First-principles data

Within PBEsol, titanium orthosilicate (TiSiO4) (F-43m) (remark: without LO-TO splitting) is found to have a highest optical phonon frequency at Γ of 1071 1/cm.